Computed values

Formula, Symmetry, System, Theory, Remark, Result
a-Ru54Al36O10, -, from a melt-quench simulation, PBEsol, "its elements have begun to separate, so it may depend on the cell's size; a learned potential made the glass", mass density ρ 8.03 g/cm3
Co2Si, Pnma, "randomly placed Si vacancies, 12.0 per 100 lattice sites, or 36% of the Si sites, begun with parallel moments", PBEsol, "the lattice partly rebuilt itself on relaxing; a cell changed shape, which a film might not allow; not fully relaxed", calculated density 7.99 g/cm3; volume change relative to the perfect crystal with the same number of lattice sites (uncertainty at least 0.5 percentage points) -8.0 %
monoclinic (P21/c) Hf0.5Zr0.5O2 with Ca on 3.12% of the cation sites and Ta on 6.25% of the cation sites, -, "stress-free, one quasi-random Zr15Hf14Ta2CaO64 cell", r²SCAN+rVV10, -, theoretical density 7.943 g/cm3; effective polar phonon wavenumber 344 cm^-1
tetragonal (P42/nmc) Hf0.25Zr0.75O2 with Y on 6.25% of the cation sites and compensating vacancies on 1.56% of the O sites, -, "stress-free, one quasi-random Zr23Hf7Y2O63 cell", r²SCAN+rVV10, -, theoretical density 7.010 g/cm3; effective polar phonon wavenumber 210 cm^-1
Rh, Fm-3m, "randomly distributed substitutional Zr on Rh sites, c = 2.9/100 per lattice site", PBEsol, -, calculated density 12.5 g/cm3; volume change relative to the perfect crystal with the same number of lattice sites (uncertainty at least 0.5 percentage points) 1.3 %
a-W60Si15C25, -, from a melt-quench simulation, PBEsol, a learned potential made the glass, mass density ρ 15.0 g/cm3
solid K4(OSiMe3)4, -, "molecular solid crystallizing in F-43c, primitive cell containing 2 formula units", rev-vdW-DF2, -, crystal density 1.284 g/cm3; lattice constant 17.447 Å; lowest optical phonon frequency ω_opt(Γ) 35 cm^-1
a-W30Si45C25, -, from a melt-quench simulation, PBEsol, some light atoms bonded to each other; a learned potential made the glass, mass density ρ 9.01 g/cm3
"Al-Mo co-doped m-HfO2 (P21/c), 6.25 cat% Al and 3.12 cat% Mo", -, "zero stress, one Hf29Al2MoO64 special quasirandom structure (SQS)", r²SCAN+rVV10, -, theoretical density 9.717 g/cm3; effective polar phonon wavenumber 342 cm^-1
Mo, Im-3m, "randomly distributed substitutional Cr on Mo sites, defect-to-lattice-site ratio 6.0:100, initial spin moments aligned parallel", PBEsol, -, calculated density 10.3 g/cm3; volume change relative to the perfect crystal with the same number of lattice sites (uncertainty at least 0.5 percentage points) -1.4 %
solid Ag3(C5ClF6N2)3 (C5ClF6N2 has SMILES FC(F)(F)c1n[n-]c(C(F)(F)F)c1Cl), -, "molecular crystal, space group Pbca, 8 formula units per primitive cell, an ordered model of a disordered crystal", rev-vdW-DF2, -, "crystal density 2.715 g/cm3; shortest lattice parameter 13.843 Å; second largest of the lattice parameters a, b and c 15.330 Å; maximum cell length 23.892 Å"
Ir, Fm-3m, "randomly placed W atoms on Ir sites, 12.0 per 100 lattice sites", PBEsol, -, calculated density 22.3 g/cm3; volume change relative to the perfect crystal with the same number of lattice sites (uncertainty at least 0.5 percentage points) 0.9 %
w-ZnO with 12.5% Y and 6.25% compensating vacancies on the cation sublattice, -, "zero stress, one Zn39Y6O48 special quasirandom structure (SQS)", r²SCAN+rVV10, -, "theoretical density 5.586 g/cm3; ω_eff,⊥ of the polar phonons (⊥ c) 322 cm^-1; effective polar phonon frequency parallel to c 346 cm^-1"
Al3Sc, Pm-3m, "randomly distributed substitutional Hf on Sc sites, 12% of Sc sites, equivalent to 2.9 per 100 total lattice sites", PBEsol, -, calculated density 3.48 g/cm3; volume change relative to the perfect crystal with the same number of lattice sites (uncertainty at least 0.5 percentage points) -0.5 %
CoAl, Pm-3m, "random distribution of interstitial carbon, defect-to-lattice-site ratio 11.8:100, initial spin moments aligned parallel", PBEsol, "a cell changed shape, which a film might not allow; not fully relaxed", calculated density 5.91 g/cm3; volume change relative to the perfect crystal with the same number of lattice sites (uncertainty at least 0.5 percentage points) 11.1 %
"Mg-W co-doped m-HfO2 (P21/c), 3.12 cat% Mg and 3.12 cat% W", -, "zero stress, one Hf30MgWO64 special quasirandom structure (SQS)", r²SCAN+rVV10, -, theoretical density 10.029 g/cm3; effective polar phonon wavenumber 342 cm^-1